DFT results

compound	space group	method	calculated density [g/cm^3]	cohesive energy [eV/atom]
CaU₂O₆	#71	r2SCAN	8.80	6.90